crystal	symmetry	functional	result
CuCaP₂O₇	P1̄	r²SCAN+U	energy above the convex hull 13 meV per atom; ρ 3.63 g/cc
C₁₆H₁₄N₄O₄	P2₁/c	r²SCAN+rVV10	cell volume per atom 10 A^3/atom
Mn₁₀HfSi₂	Cmcm	r2SCAN meta-GGA	PDOS(E_F) of hafnium 5d orbitals per eV per atom of Hf 0.64; PDOS(E_F) of manganese 3d orbitals per eV per atom of Mn 0.57; PDOS(E_F) of silicon 3p orbitals per eV per atom of Si 0.18
Au₂IrMg₃La₃	P6̄2m	r2SCAN meta-GGA	elastic constant C11 87.3 GPa; elastic constant C12 48.2 GPa; elastic constant C13 59.3 GPa; elastic constant C33 88.9 GPa; elastic constant C44 25.9 GPa
C₁₄H₁₄N₄	P1̄	HSE06 hybrid DFT	computed band gap E_g 4.3 eV
ZnRh₄Sc₂Y	R3̄m	r2SCAN meta-GGA	per-atom electron population of the occupied Y(4d) states 2.1; centroid of the occupied Y 4d PDOS (E_F = 0) -2.84 eV; per-atom electron population of the occupied Sc(3d) states 1.8; centroid of the occupied Sc 3d PDOS (E_F = 0) -2.59 eV; per-atom electron population of the occupied Rh(4d) states 8.5; centroid of the occupied Rh 4d PDOS (E_F = 0) -2.55 eV
RbNa2Bi	Pmmn	r²SCAN+rVV10	cell volume per atom 37 A^3/atom
Ga₂Rh₅Y₃	P4/mbm	r2SCAN meta-GGA	elastic constant C11 197 GPa; elastic constant C12 93.9 GPa; elastic constant C13 106 GPa; elastic constant C33 207 GPa; elastic constant C44 58.7 GPa; elastic constant C66 69.4 GPa
SnTa₆Sb	Pm3̄	r2SCAN meta-GGA	formation energy from the elements -0.1 eV atom⁻¹
CeSrGe₂O₇	C2	r2SCAN meta-GGA	per-atom electron population of the occupied Ce(5d) states 1.4; centroid of the occupied Ce 5d PDOS (E_VBM = 0) -2.35 eV; per-atom electron population of the occupied Ce(4f) states 0.9; centroid of the occupied Ce 4f PDOS (E_VBM = 0) -0.93 eV; per-atom electron population of the occupied Ge(4s) states 0.6; centroid of the occupied Ge 4s PDOS (E_VBM = 0) -6.37 eV
terlinguaite (Hg₂OCl)	-	r²SCAN+rVV10 shifted to the HSE06 gap	optical absorption edge at 1 μm⁻¹ (direct transitions only) 3.26 eV; computed absorption onset relative to the band gap 0.37 eV; optical absorption edge at 10 μm⁻¹ (direct transitions only) 3.40 eV; 589 nm absorption coefficient due to k-conserving transitions 0.00 per μm; ideal solar cell efficiency for a 0.5 μm thick absorber with direct absorption only 2.3 %
C6H9F6NdO9	P-1	r²SCAN+rVV10	bulk modulus 22 GPa